Simulation summary

formula; symmetry; system; measured; functional; remark; result
RuPt; P-6m2; neutral interstitial N, supercell size: 36 atoms; -; r2SCAN meta-GGA; -; electronic DOS in a window of about ±0.4 eV centered on the Fermi energy 1.233 states/eV per atom
rock-salt TiN (110) surface; -; d_slab = 7.4 Å; TiN (Fm-3m): work function 3.74 eV (approximate value); DFT (PBEsol); -; work function Φ 3.09 eV
GaAl4P5; R3m; -; -; DFT (PBEsol); -; "lattice parameter a 3.865 Å; cell length c 47.31 Å; density 2.707 g/cm3; nearest-neighbor distance averaged over all atoms 2.365 Å; shortest interatomic distance d_min 2.359 Å"
SnPtTeSSe2; -; neutral Se on the Pt site in a sheet, 36-atom cell, μ_i = μ_i(pure element); -; DFT (PBE); doubtful: it includes the strain energy of another functional's geometry; E_form 1.62 eV
ilmenite-type MgSnO3; R-3; Ga substituting for Mg, 1 in 8; -; DFT (PBEsol); -; "lattice parameter a 5.298 Å; cell length c 14.07 Å; average of the 6 shortest interatomic distances from the doping site 2.058 Å; change in cell volume per atom 0.538 %"
MgZnO2 (10-10) surface; R-3m; d_slab = 4.3 Å; -; DFT (PBEsol); -; electron affinity χ 3.16 eV
GeSb2Te4; -; Ga replacing Ge in a sheet, 1 out of 4; -; DFT-LDA; -; work function Φ 4.94 eV
Zn2SeTe; Pmn21; -; -; Stillinger-Weber (force field); -; lowest Γ-point phonon frequency excluding acoustic modes (imaginary reported as negative) 76.10 cm-1
RbCuO; I4/mmm; Ag substituting for Cu, 1 in 12; -; r2SCAN meta-GGA; doubtful: it includes the strain energy of another functional's geometry; ΔE_sub 0.60 eV
HfFe6Ge6 (10-11) surface; P6/mmm; d_slab = 7.5 Å; -; DFT (PBEsol); not the ground state; magnetic moment 0.76 Bohr magnetons per atom
PbCl2; -; Te replacing Cl in a sheet, with 4.17% tellurium; -; DFT (PBEsol); -; "net μ_spin per cell 1 μ_B; maximum local spin moment 0.272 μ_B"
arsenopyrite (FeAsS); -; (001) surface plane, d_slab = 7.9 Å; -; MACE-MPA-0 (machine-learned potential); -; specific surface energy 1.20 J/m2